DFT results

formula & case & theory & remark & result \\
\hline
chlorine substituting for oxygen in amorphous indium gallium zinc oxide (In:Ga:Zn = 1:3:6) & on a threefold O site with Ga (1.82, 1.83 Å) and Zn (1.98 Å) neighbors in the defect-free host, Fermi energy at the conduction band edge, with respect to ½Cl$_2$ and ½O$_2$ & HISS & a learned potential made the glass; not checked against measurements; one site in one model & defect formation energy, q = +1 3.56 eV \\
Ir(cyclo[CCHCHCHCH])(CO)2 adsorbed on Ir(211) & - & RPBE//rev-vdW-DF2 & the same calculation in rev-vdW-DF2 missed its lab check & formation energy relative to Ir(s), CH$_4$(g), H$_2$O(g) and H$_2$(g) 7.90 eV \\
NH$_2$ adsorbed on Mo(110) already carrying 12.5 CO adsorbates per square nanometre & slab area 1.12 × 10⁻¹⁴ cm² per cell & optB88-vdW//rev-vdW-DF2 & the same calculation in rev-vdW-DF2 missed its lab check on clean surfaces & formation energy ΔE$_f$ with respect to gaseous NH$_3$ and H$_2$ -0.42 eV; coverage-induced change in adsorption energy from the clean surface (positive if weaker) 0.84 eV \\
CH$_3$CHNHCH$_3$/CoSi$_2$(110) with mixed Co/Si termination & - & optB88-vdW//rev-vdW-DF2 & the same calculation in rev-vdW-DF2 missed its lab check & formation energy E$_f$ with respect to gaseous CH$_4$, NH$_3$ and H$_2$ 1.28 eV \\
SiF$_2$N(CH$_3$)$_2$/t-MoSi$_2$(112) (Si-terminated) & - & rev-vdW-DF2 & this method missed its lab check & formation energy, gas references CH$_4$, NH$_3$, SiH$_4$, HF and H$_2$ -2.75 eV \\
Al(hfac)(CH3) adsorbed on Ru(0001) & hfac: hexafluoroacetylacetonate & r²SCAN+rVV10//rev-vdW-DF2 & the same calculation in rev-vdW-DF2 missed its lab check & formation energy E$_f$ with respect to solid aluminum and gaseous CH$_4$, H$_2$O, HF and H$_2$ 5.74 eV \\
N on O's site in amorphous Ga-Zn oxide (Ga:Zn = 2:1) & at an O site originally bonded to Ga at 1.89 Å, Ga at 1.93 Å, Ga at 1.96 Å, Fermi level at the conduction band minimum, against ½N2 and ½O2 & r2SCAN meta-GGA & a learned potential made the glass; not checked against measurements, and a related check on crystals missed; one site in one model; includes a lasting rearrangement of the glass & defect formation energy, q = +1 5.74 eV; defect formation energy, q = -1 3.28 eV \\
O interstitial in amorphous In-Ga-Zn-O (In:Ga:Zn = 5:1:3) & at a site where it rests at charge 0 as a peroxide ion, with O bonded to In at 2.17 Å, In at 2.21 Å, and O bonded to Zn at 2.00 Å, Zn at 2.07 Å, Zn at 2.19 Å, Fermi level at the conduction band minimum, against ½O2 & HSE06 hybrid DFT & a learned potential made the glass; not checked against measurements, and a related check on crystals missed; a single hole may be bound too weakly; one site in one model & defect formation energy, q = -1 0.01 eV \\
adsorbed cyclo-CH$_2$CHCHCHCHCH on the Si-terminated (210) surface of TiSi (indexed with b < c < a) & - & RPBE//rev-vdW-DF2 & the same calculation in rev-vdW-DF2 missed its lab check & formation energy ΔE$_f$ with respect to gaseous CH$_4$ and H$_2$ 8.03 eV \\
interstitial O in amorphous In-Ga oxide (In:Ga = 1:2) & at a site where it rests at charge 0 as a peroxide ion, with O bonded to Ga at 2.01 Å, Ga at 2.10 Å, In at 2.45 Å, and O bonded to Ga at 1.94 Å, In at 2.33 Å, Fermi level at the conduction band minimum, against ½O2 & HISS & a learned potential made the glass; not checked against measurements, and a related check on crystals missed; one site in one model & defect formation energy, q = 0 0.81 eV; defect formation energy, q = -2 -2.38 eV \\
an O vacancy holding one H in amorphous Ga-Zn oxide (Ga:Zn = 5:1) & mean over 5 sites with 2 Ga + 1 Zn around the site, Fermi level at the conduction band minimum, against ½O2 and ½H2 & HSE06 hybrid DFT & a learned potential made the glass; not checked against measurements & defect formation energy, q = +1 3.87 eV; defect formation energy, q = -1 4.19 eV \\
Ni(cyclo[C(CHCH3)CHCHCHCH])(EtCp) adsorbed on Al/Ni-terminated NiAl(110) & - & rev-vdW-DF2 & this method missed its lab check & energy of formation from Ni(s), CH$_4$(g) and H$_2$(g) 14.01 eV \\